Calculated properties

An isolated sheet of SnZrSe<sub>3</sub>S was studied in DFT-PBEsol (remark: doubtful: it includes the strain energy of another functional's geometry), where its mixing enthalpy ΔH<sub>mix</sub> with respect to ZrSnSe<sub>4</sub> and ZrSnS<sub>4</sub> in the same 2D structure equals 1.894 meV atom⁻¹.